Simulation summary

Crystal & Case & Functional & Remark & Result \\
\hline
amorphous SiO$_2$ with 4.1 OH per 100 Å² of surface & reaction acetone → C3H6O* (in which the surface's O-Si bond parts), 1.45 nm² cell, gas at 10 Pa & transition-state theory on ωB97M-V//r²SCAN+rVV10 & r2SCAN+rVV10 missed its lab check on sticking probabilities; one patch of a glass that a learned potential made; the slab has a lower form; with estimated vibrations & log10 of the net rate per site in s⁻¹, ignoring competing reactions (150 °C) -13.8; log10 of the net rate per site in s⁻¹, ignoring competing reactions (250 °C) -11.5; log10 of the net rate per site in s⁻¹, ignoring competing reactions (350 °C) -10.0; log10 of the net rate per site in s⁻¹, ignoring competing reactions (450 °C) -8.8 \\
amorphous Si3N4 with 4.3 NH2 and 4.3 NH per nm² & reaction [CHO2]* + HfCl4 → Cl* + [CHO2]HfCl3 at a full inhibitor layer of HCOOH (bound by HCOOH + NH2* → CHO2* + NH3; 4.3 per nm²), less one molecule per cell,, 1.16 nm² cell, gas at 10 Pa & transition-state theory on rev-vdW-DF2//r²SCAN+rVV10 & not checked against measurements; an unconfirmed saddle; its edge-sharing tetrahedra may be unusually reactive; one patch of a glass that a learned potential made; the slab has a lower form; with estimated vibrations & log10 of the net rate per site in s⁻¹, ignoring competing reactions (150 °C) -1.8; log10 of the net rate per site in s⁻¹, ignoring competing reactions (250 °C) 0.0; log10 of the net rate per site in s⁻¹, ignoring competing reactions (350 °C) -0.1 \\